DFT results

At the DFT-r2SCAN level, an O atom (bonded to 2 In, 1 Ga and 1 Zn; to 1 In, 1 Ga and 1 Zn without the defect; 2.75 Å from the defect) at an O vacancy (charge 0; the missing O was bonded to 2 In and 1 Ga; nearest metals Ga at 1.6 Å, In at 1.7 Å, In at 2.2 Å, Zn at 2.7 Å and Ga at 2.7 Å) in amorphous In-Ga-Zn oxide (In:Ga:Zn = 1:3:2) (remark: not checked against measurements; a learned potential made the glass; with the core hole its sign may differ) shows an initial-state O 1s binding-energy shift (relative to its element's mean in the defect-free film) of -0.27 eV and an initial-state O 1s binding-energy shift (relative to the same atom without the defect) of -0.33 eV.
At the DFT-r2SCAN level, an O atom (bonded to 2 Ga and 1 Zn; 2.60 Å from the defect) at interstitial H (charge -1; as H on metal; nearest metals Zn at 1.7 Å, In at 1.9 Å, Zn at 2.6 Å, Ga at 2.8 Å and Ga at 3.0 Å) in a-InGaZnO4 model prepared by cooling at 270 K/ps (remark: not checked against measurements; a learned potential made the glass; usually not the lowest form at this charge; without the cell's charged background, about 0.2 eV higher per unit of positive charge; with the core hole its sign may differ) shows an initial-state O 1s binding-energy shift (relative to its element's mean in the defect-free film) of 0.01 eV and an initial-state O 1s binding-energy shift (relative to the same atom without the defect) of -0.25 eV.
According to DFT-r2SCAN, an O atom (bonded to 4 In; 3.69 Å from the defect) at an O vacancy (charge 0; the missing O was bonded to 4 In; nearest metals In at 1.9 Å, In at 2.2 Å, In at 2.6 Å, In at 2.7 Å and Zn at 3.2 Å) in amorphous In-Ga-Zn oxide (In:Ga:Zn = 2:1:1) (remark: not checked against measurements; a learned potential made the glass; with the core hole its sign may differ) has an initial-state O 1s binding-energy shift (relative to its element's mean in the defect-free film) of -0.01 eV and an initial-state O 1s binding-energy shift (relative to the same atom without the defect) of -0.15 eV.
At the DFT-r2SCAN level, an O atom (bonded to 1 In, 1 Ga and 2 Zn; 3.75 Å from the defect) at interstitial H (charge -1; as a hydroxyl; nearest metals Ga at 2.4 Å, Zn at 2.5 Å, Zn at 2.6 Å, Zn at 2.7 Å and Ga at 2.9 Å) in amorphous In-Ga-Zn-O (In:Ga:Zn = 1:3:6) (remark: not checked against measurements; a learned potential made the glass; metals trap two of the electrons, and in HSE06 such forms are almost never as stable as charge +1; includes a lasting rearrangement of the glass; without the cell's charged background, about 0.2 eV higher per unit of positive charge; with the core hole its sign may differ) shows an initial-state O 1s binding-energy shift (relative to its element's mean in the defect-free film) of 0.31 eV and an initial-state O 1s binding-energy shift (relative to the same atom without the defect) of 0.06 eV.